Calculated properties

Q: What does hybrid DFT (HSE06) give for a F_{O} center in rutile (O2Ti) (charge 0, spin 1/2, about Cs symmetry, nucleus: Ti with 6 O at 1.91 to 2.03 Å, 3.54 Å from the atom with the most spin) (remark: not checked against measurements)?
A: The quadrupole coupling eQVzz/h of ⁴⁷Ti is -15.9 MHz and the field-gradient asymmetry η is 0.39.